Calculated properties

We ran mBEEF on Fe3CoNi8 [Cmmm] and found that its magnetic moment is 1.39 μB per atom.